{"formula": "La2CoCuC", "sg": "P4/mmm", "case": "neutral Co-on-C antisite, 30-atom cell", "xc": "LDA", "density of electronic states g(E) within roughly 0.4 eV on either side of the Fermi level [states/eV per atom]": 0.681}
{"formula": "Ti₅Sn₃O", "sg": "P6₃/mcm", "case": "neutral Oᵢ, 36-atom simulation cell", "xc": "HSE06", "density of electronic states g(E) within roughly 0.4 eV on either side of the Fermi level [states/eV per atom]": 0.442}
{"formula": "TaRe₃S₄Te₄", "sg": "R3m", "case": "Sb_S (next to 3 Re), 1/16 substitution", "xc": "r²SCAN+SOC", "density of electronic states g(E) within roughly 0.4 eV on either side of the Fermi level [states/eV per atom]": 0.417}
{"formula": "Y₇Rh₃", "sg": "P6₃mc", "case": "neutral V_Y (site 1 of 3), 40-atom simulation cell", "xc": "r2SCAN", "density of electronic states g(E) within roughly 0.4 eV on either side of the Fermi level [states/eV per atom]": 0.891}
{"formula": "LuRhSn", "sg": "P31m", "case": "Ag_Rh (next to 6 Lu and 3 Sn), 1/9 substitution", "xc": "r²SCAN+SOC", "density of electronic states g(E) within roughly 0.4 eV on either side of the Fermi level [states/eV per atom]": 0.437}
{"formula": "Mg₆IrBi₂", "sg": "P31m", "xc": "PBEsol", "density of electronic states g(E) within roughly 0.4 eV on either side of the Fermi level [states/eV per atom]": 0.334}
{"formula": "HfTiAsP", "sg": "P6₃mc", "case": "neutral V_Ti, 32-atom simulation cell", "xc": "AM05", "density of electronic states g(E) within roughly 0.4 eV on either side of the Fermi level [states/eV per atom]": 0.431}
{"formula": "BiSbAs2", "sg": "R3m", "case": "Sn substituting for Sb, 1 in 7", "xc": "r²SCAN+D3(BJ)", "density of electronic states g(E) within roughly 0.4 eV on either side of the Fermi level [states/eV per atom]": 0.162}
{"formula": "Ti5VAlC3", "sg": "R3m", "xc": "PBEsol", "remark": "doubtful: the cell's symmetry or starting geometry may have kept it from a lower structure", "density of electronic states g(E) within roughly 0.4 eV on either side of the Fermi level [states/eV per atom]": 0.619, "spin polarization ratio near the Fermi energy [%]": 5.41, "largest single-site spin moment (m_max) [Bohr magnetons]": 0.379}
{"formula": "V14MoIr", "sg": "P4/mmm", "case": "neutral V vacancy (site 3 of 5), 32-atom cell", "xc": "EV93", "density of electronic states g(E) within roughly 0.4 eV on either side of the Fermi level [states/eV per atom]": 1.254}
{"formula": "ScTi₁₅Ni₈", "sg": "R3̄m", "xc": "r²SCAN+rVV10", "density of electronic states g(E) within roughly 0.4 eV on either side of the Fermi level [states/eV per atom]": 1.142}
{"formula": "Mn₃Fe₂Co₆Ge", "sg": "Imm2", "xc": "r2SCAN", "density of electronic states g(E) within roughly 0.4 eV on either side of the Fermi level [states/eV per atom]": 0.541, "spin polarization ratio near the Fermi energy [%]": 25.96, "largest single-site spin moment (m_max) [Bohr magnetons]": 3.275, "formation energy referenced to the Immm phases of Mn₅Co₆Ge and Fe₅Co₆Ge [meV per atom]": -17.02}
{"formula": "La2Ni3AlGe4", "sg": "P-4m2", "case": "Ga substituting for Ge (site 1 of 3), 25% Ga", "xc": "r2SCAN", "density of electronic states g(E) within roughly 0.4 eV on either side of the Fermi level [states/eV per atom]": 0.443}
{"formula": "Y2RuNi3P4", "sg": "P-4m2", "case": "S substituting for P (site 2 of 3), 1 in 16", "xc": "r2SCAN", "density of electronic states g(E) within roughly 0.4 eV on either side of the Fermi level [states/eV per atom]": 0.427}
{"formula": "SrLaRh₂N₂", "sg": "P4̄m2", "xc": "vdW-DF-cx", "density of electronic states g(E) within roughly 0.4 eV on either side of the Fermi level [states/eV per atom]": 0.397}
{"formula": "Sr₃Al₁₁", "sg": "Immm", "case": "neutral V_Al (6-fold site), 42-atom simulation cell", "xc": "BEEF-vdW", "density of electronic states g(E) within roughly 0.4 eV on either side of the Fermi level [states/eV per atom]": 0.392}